First-principles data

| crystal | symmetry | theory | volume-normalised absorption cross-section of a small spherical particle in water over 400–700 nm [μm²/μm³] | volume-normalised absorption cross-section of a small spherical particle in water over 700–1350 nm [μm²/μm³] |
|---|---|---|---|---|
| Ta2Pd8Ga | Immm | r²SCAN | 8.6 | 3.7 |